Calculated properties

RuPtAl2 (P4/mmm) by r2SCAN meta-GGA (remark: metallic, and in good metals electrons carry most of the heat) → Wiedemann–Franz electronic thermal conductivity at 300 K 240 W m-1 K-1, ratio of bulk modulus to shear modulus 1.79, longitudinal sound velocity v_L 6.01 km s⁻¹, shear wave velocity 3.40 km s⁻¹, average speed of sound 3.78 km s⁻¹, θ_D 472 K, minimum lattice thermal conductivity 1.3 W m-1 K-1
Ta6C3N (R3) by r2SCAN meta-GGA (remark: metallic, and in good metals electrons carry most of the heat) → Wiedemann–Franz electronic thermal conductivity at 300 K 9.1 W m-1 K-1, ratio of bulk modulus to shear modulus 2.13, longitudinal sound velocity v_L 5.73 km s⁻¹, shear wave velocity 3.08 km s⁻¹, average speed of sound 3.44 km s⁻¹, θ_D 439 K, minimum lattice thermal conductivity 1.2 W m-1 K-1
L12 CrPt3 (Pm-3m) by r2SCAN meta-GGA (remark: metallic, and in good metals electrons carry most of the heat) → Wiedemann–Franz estimate of the electron thermal conductivity in PBEsol at 300 K 25 W m-1 K-1, ratio of bulk modulus to shear modulus 2.63, longitudinal sound velocity v_L 4.47 km s⁻¹, shear wave velocity 2.25 km s⁻¹, average speed of sound 2.52 km s⁻¹, θ_D 305 K, minimum lattice thermal conductivity 0.83 W m-1 K-1
Y2NiZn (P21/m) by r2SCAN meta-GGA (remark: metallic, and in good metals electrons carry most of the heat) → Wiedemann–Franz electronic thermal conductivity at 300 K 11 W m-1 K-1, ratio of bulk modulus to shear modulus 3.66, longitudinal sound velocity v_L 3.96 km s⁻¹, shear wave velocity 1.77 km s⁻¹, average speed of sound 2.00 km s⁻¹, θ_D 214 K, minimum lattice thermal conductivity 0.54 W m-1 K-1
LaBaTe2 (R-3m) by r2SCAN+rVV10 (remark: metallic, and in good metals electrons carry most of the heat) → r²SCAN Wiedemann-Franz electronic thermal conductivity κ_el at 300 K 22 W m-1 K-1, ratio of bulk modulus to shear modulus 1.89, longitudinal sound velocity v_L 3.62 km s⁻¹, shear wave velocity 2.02 km s⁻¹, average speed of sound 2.25 km s⁻¹, θ_D 200 K, minimum lattice thermal conductivity 0.38 W m-1 K-1
Al4Ti2Sc (I4/mmm) by r2SCAN meta-GGA (remark: metallic, and in good metals electrons carry most of the heat) → Wiedemann–Franz electronic thermal conductivity at 300 K 25 W m-1 K-1, ratio of bulk modulus to shear modulus 1.46, longitudinal sound velocity v_L 7.70 km s⁻¹, shear wave velocity 4.61 km s⁻¹, average speed of sound 5.10 km s⁻¹, θ_D 585 K, minimum lattice thermal conductivity 1.4 W m-1 K-1
Sc5Ti3N8 (R-3m) by r2SCAN meta-GGA (remark: metallic, and in good metals electrons carry most of the heat) → Wiedemann–Franz estimate of the electron thermal conductivity in PBEsol at 300 K 55 W m-1 K-1, ratio of bulk modulus to shear modulus 1.30, longitudinal sound velocity v_L 10.2 km s⁻¹, shear wave velocity 6.29 km s⁻¹, average speed of sound 6.94 km s⁻¹, θ_D 942 K, minimum lattice thermal conductivity 2.6 W m-1 K-1
AlPdLi2 (F-43m) by r2SCAN meta-GGA (remark: metallic, and in good metals electrons carry most of the heat) → Wiedemann–Franz electronic thermal conductivity at 300 K 97 W m-1 K-1, ratio of bulk modulus to shear modulus 2.25, longitudinal sound velocity v_L 5.16 km s⁻¹, shear wave velocity 2.72 km s⁻¹, average speed of sound 3.04 km s⁻¹, θ_D 377 K, minimum lattice thermal conductivity 1.0 W m-1 K-1
Ag2Sr4N (I4/mmm) by r2SCAN meta-GGA (remark: metallic, and in good metals electrons carry most of the heat) → Wiedemann–Franz electronic thermal conductivity at 300 K 23 W m-1 K-1, ratio of bulk modulus to shear modulus 2.12, longitudinal sound velocity v_L 3.47 km s⁻¹, shear wave velocity 1.87 km s⁻¹, average speed of sound 2.08 km s⁻¹, θ_D 198 K, minimum lattice thermal conductivity 0.41 W m-1 K-1
Fe3Co4 (I4/mmm) by r2SCAN meta-GGA (remark: metallic, and in good metals electrons carry most of the heat) → Wiedemann–Franz estimate of the electron thermal conductivity in PBEsol at 300 K 310 W m-1 K-1, ratio of bulk modulus to shear modulus 1.66, longitudinal sound velocity v_L 6.58 km s⁻¹, shear wave velocity 3.81 km s⁻¹, average speed of sound 4.22 km s⁻¹, θ_D 560 K, minimum lattice thermal conductivity 1.6 W m-1 K-1
Mg6Rh2Pd (P-3m1) by r2SCAN meta-GGA (remark: metallic, and in good metals electrons carry most of the heat) → Wiedemann–Franz electronic thermal conductivity at 300 K 110 W m-1 K-1, ratio of bulk modulus to shear modulus 1.97, longitudinal sound velocity v_L 5.23 km s⁻¹, shear wave velocity 2.88 km s⁻¹, average speed of sound 3.21 km s⁻¹, θ_D 374 K, minimum lattice thermal conductivity 0.94 W m-1 K-1
NbS (niobium monosulfide) (P-6m2) by r2SCAN meta-GGA (remark: metallic, and in good metals electrons carry most of the heat) → Wiedemann–Franz electronic thermal conductivity at 300 K 40 W m-1 K-1, ratio of bulk modulus to shear modulus 1.79, longitudinal sound velocity v_L 7.05 km s⁻¹, shear wave velocity 3.99 km s⁻¹, average speed of sound 4.44 km s⁻¹, θ_D 528 K, minimum lattice thermal conductivity 1.3 W m-1 K-1
GaNiEr (Pnma) by r2SCAN meta-GGA (remark: metallic, and in good metals electrons carry most of the heat) → Wiedemann–Franz electronic thermal conductivity at 300 K 17 W m-1 K-1, ratio of bulk modulus to shear modulus 3.36, longitudinal sound velocity v_L 3.92 km s⁻¹, shear wave velocity 1.81 km s⁻¹, average speed of sound 2.04 km s⁻¹, θ_D 235 K, minimum lattice thermal conductivity 0.63 W m-1 K-1
A15 V3As (Pm-3n) by r2SCAN meta-GGA (remark: metallic, and in good metals electrons carry most of the heat) → Wiedemann–Franz estimate of the electron thermal conductivity in PBEsol at 300 K 12 W m-1 K-1, ratio of bulk modulus to shear modulus 1.77, longitudinal sound velocity v_L 7.09 km s⁻¹, shear wave velocity 4.02 km s⁻¹, average speed of sound 4.47 km s⁻¹, θ_D 566 K, minimum lattice thermal conductivity 1.5 W m-1 K-1
Zr6InGa (Pm-3) by r2SCAN meta-GGA (remark: metallic, and in good metals electrons carry most of the heat) → Wiedemann–Franz electronic thermal conductivity at 300 K 12 W m-1 K-1, ratio of bulk modulus to shear modulus 1.89, longitudinal sound velocity v_L 4.99 km s⁻¹, shear wave velocity 2.78 km s⁻¹, average speed of sound 3.10 km s⁻¹, θ_D 331 K, minimum lattice thermal conductivity 0.76 W m-1 K-1
ordered Hf0.25Zr0.75C (Pm-3m) by r2SCAN meta-GGA (remark: metallic, and in good metals electrons carry most of the heat) → Wiedemann–Franz electronic thermal conductivity at 300 K 40 W m-1 K-1, ratio of bulk modulus to shear modulus 1.32, longitudinal sound velocity v_L 7.66 km s⁻¹, shear wave velocity 4.70 km s⁻¹, average speed of sound 5.19 km s⁻¹, θ_D 658 K, minimum lattice thermal conductivity 1.7 W m-1 K-1
ScGe (scandium monogermanide) (Cmcm) by r2SCAN meta-GGA (remark: metallic, and in good metals electrons carry most of the heat) → Wiedemann–Franz electronic thermal conductivity at 300 K 34 W m-1 K-1, ratio of bulk modulus to shear modulus 1.53, longitudinal sound velocity v_L 5.97 km s⁻¹, shear wave velocity 3.53 km s⁻¹, average speed of sound 3.91 km s⁻¹, θ_D 436 K, minimum lattice thermal conductivity 1.0 W m-1 K-1
ThB4 (thorium tetraboride) (P4/mbm) by r2SCAN meta-GGA (remark: metallic, and in good metals electrons carry most of the heat) → Wiedemann–Franz electronic thermal conductivity at 300 K 75 W m-1 K-1, ratio of bulk modulus to shear modulus 1.09, longitudinal sound velocity v_L 7.34 km s⁻¹, shear wave velocity 4.71 km s⁻¹, average speed of sound 5.18 km s⁻¹, θ_D 696 K, minimum lattice thermal conductivity 1.9 W m-1 K-1
Mn4CoAl5 (P4/mmm) by r2SCAN meta-GGA (remark: metallic, and in good metals electrons carry most of the heat) → Wiedemann–Franz estimate of the electron thermal conductivity in PBEsol at 300 K 39 W m-1 K-1, ratio of bulk modulus to shear modulus 1.18, longitudinal sound velocity v_L 6.38 km s⁻¹, shear wave velocity 4.02 km s⁻¹, average speed of sound 4.42 km s⁻¹, θ_D 555 K, minimum lattice thermal conductivity 1.4 W m-1 K-1
RhLaGe (I41md) by r2SCAN meta-GGA (remark: metallic, and in good metals electrons carry most of the heat) → Wiedemann–Franz electronic thermal conductivity at 300 K 4.4 W m-1 K-1, ratio of bulk modulus to shear modulus 4.55, longitudinal sound velocity v_L 4.15 km s⁻¹, shear wave velocity 1.71 km s⁻¹, average speed of sound 1.94 km s⁻¹, θ_D 204 K, minimum lattice thermal conductivity 0.53 W m-1 K-1
ZnCa2SrBa (P4/mmm) by r2SCAN meta-GGA (remark: metallic, and in good metals electrons carry most of the heat) → Wiedemann–Franz electronic thermal conductivity at 300 K 8.5 W m-1 K-1, ratio of bulk modulus to shear modulus 1.77, longitudinal sound velocity v_L 3.34 km s⁻¹, shear wave velocity 1.89 km s⁻¹, average speed of sound 2.11 km s⁻¹, θ_D 176 K, minimum lattice thermal conductivity 0.31 W m-1 K-1
Al4Zr3C6 (R-3m) by r2SCAN meta-GGA (remark: metallic, and in good metals electrons carry most of the heat) → Wiedemann–Franz electronic thermal conductivity at 300 K 20 W m-1 K-1, ratio of bulk modulus to shear modulus 1.39, longitudinal sound velocity v_L 9.06 km s⁻¹, shear wave velocity 5.49 km s⁻¹, average speed of sound 6.07 km s⁻¹, θ_D 785 K, minimum lattice thermal conductivity 2.1 W m-1 K-1
Pd5Mn3 (Cmmm) by r2SCAN meta-GGA (remark: metallic, and in good metals electrons carry most of the heat) → Wiedemann–Franz estimate of the electron thermal conductivity in PBEsol at 300 K 81 W m-1 K-1, ratio of bulk modulus to shear modulus 2.37, longitudinal sound velocity v_L 4.90 km s⁻¹, shear wave velocity 2.55 km s⁻¹, average speed of sound 2.85 km s⁻¹, θ_D 345 K, minimum lattice thermal conductivity 0.92 W m-1 K-1
Al3ZnNi4 (P4/mmm) by r2SCAN meta-GGA (remark: metallic, and in good metals electrons carry most of the heat) → Wiedemann–Franz electronic thermal conductivity at 300 K 110 W m-1 K-1, ratio of bulk modulus to shear modulus 2.44, longitudinal sound velocity v_L 6.33 km s⁻¹, shear wave velocity 3.26 km s⁻¹, average speed of sound 3.65 km s⁻¹, θ_D 478 K, minimum lattice thermal conductivity 1.4 W m-1 K-1
InCu2Lu2 (P4/mbm) by r2SCAN meta-GGA (remark: metallic, and in good metals electrons carry most of the heat) → Wiedemann–Franz electronic thermal conductivity at 300 K 25 W m-1 K-1, ratio of bulk modulus to shear modulus 2.03, longitudinal sound velocity v_L 3.78 km s⁻¹, shear wave velocity 2.06 km s⁻¹, average speed of sound 2.30 km s⁻¹, θ_D 254 K, minimum lattice thermal conductivity 0.60 W m-1 K-1
Sn6NiHo2 (Cmmm) by r2SCAN meta-GGA (remark: metallic, and in good metals electrons carry most of the heat) → Wiedemann–Franz electronic thermal conductivity at 300 K 41 W m-1 K-1, ratio of bulk modulus to shear modulus 1.57, longitudinal sound velocity v_L 3.93 km s⁻¹, shear wave velocity 2.30 km s⁻¹, average speed of sound 2.55 km s⁻¹, θ_D 264 K, minimum lattice thermal conductivity 0.57 W m-1 K-1
TaW (Cm) by r2SCAN meta-GGA (remark: metallic, and in good metals electrons carry most of the heat) → Wiedemann–Franz electronic thermal conductivity at 300 K 82 W m-1 K-1, ratio of bulk modulus to shear modulus 3.01, longitudinal sound velocity v_L 4.52 km s⁻¹, shear wave velocity 2.17 km s⁻¹, average speed of sound 2.44 km s⁻¹, θ_D 283 K, minimum lattice thermal conductivity 0.75 W m-1 K-1
1T-rhodium ditelluride by r2SCAN+rVV10 (remark: metallic, and in good metals electrons carry most of the heat) → r²SCAN Wiedemann-Franz electronic thermal conductivity κ_el at 300 K 20 W m-1 K-1, ratio of bulk modulus to shear modulus 2.82, longitudinal sound velocity v_L 3.26 km s⁻¹, shear wave velocity 1.60 km s⁻¹, average speed of sound 1.80 km s⁻¹, θ_D 185 K, minimum lattice thermal conductivity 0.43 W m-1 K-1
LaCu4P3 (P4/nmm) by r2SCAN meta-GGA (remark: metallic, and in good metals electrons carry most of the heat) → Wiedemann–Franz electronic thermal conductivity at 300 K 24 W m-1 K-1, ratio of bulk modulus to shear modulus 1.96, longitudinal sound velocity v_L 5.43 km s⁻¹, shear wave velocity 2.99 km s⁻¹, average speed of sound 3.34 km s⁻¹, θ_D 400 K, minimum lattice thermal conductivity 1.0 W m-1 K-1
InPt6Ti (P4/mmm) by r2SCAN meta-GGA (remark: metallic, and in good metals electrons carry most of the heat) → Wiedemann–Franz electronic thermal conductivity at 300 K 27 W m-1 K-1, ratio of bulk modulus to shear modulus 2.72, longitudinal sound velocity v_L 4.44 km s⁻¹, shear wave velocity 2.20 km s⁻¹, average speed of sound 2.47 km s⁻¹, θ_D 295 K, minimum lattice thermal conductivity 0.79 W m-1 K-1
Nb (niobium) (Fd-3m) by r2SCAN meta-GGA (remark: metallic, and in good metals electrons carry most of the heat) → Wiedemann–Franz electronic thermal conductivity at 300 K 18 W m-1 K-1, ratio of bulk modulus to shear modulus 3.68, longitudinal sound velocity v_L 5.40 km s⁻¹, shear wave velocity 2.41 km s⁻¹, average speed of sound 2.72 km s⁻¹, θ_D 305 K, minimum lattice thermal conductivity 0.81 W m-1 K-1; vs measured: Nb (Im-3m): transverse speed of sound = 2092 m/s (293 K); Nb (cubic, Im-3m): longitudinal speed of sound = 5.122 km/s (0 K); Nb (phase not stated): Debye temperature = 275 K (low temperature limit)
InCaSr2N (P4/mmm) by r2SCAN+rVV10 (remark: metallic, and in good metals electrons carry most of the heat) → r²SCAN Wiedemann-Franz electronic thermal conductivity κ_el at 300 K 9.9 W m-1 K-1, ratio of bulk modulus to shear modulus 1.43, longitudinal sound velocity v_L 4.59 km s⁻¹, shear wave velocity 2.76 km s⁻¹, average speed of sound 3.06 km s⁻¹, θ_D 302 K, minimum lattice thermal conductivity 0.62 W m-1 K-1